Simulation summary

interstitial H near the interface of SiO<sub>2</sub> with the polar 4H-SiC faces, (0001) and (000-1), 7.0 Å into the 4H-SiC from interface 2, the C face, (000-1), of 4H-SiC against SiO2, bonded to 1 C + 1 Si at charge +1, bonded to 4 Si at charge -1; HSE06 (remark: one site in one model; this method missed its lab check); transition level above valence band of 4H-SiC (+1/-1): 1.79 eV; transition level below conduction band of 4H-SiC (+1/-1): 1.34 eV; transition level above valence band of amorphous SiO2 (+1/-1): 4.26 eV; transition level below conduction band of amorphous SiO2 (+1/-1): 3.22 eV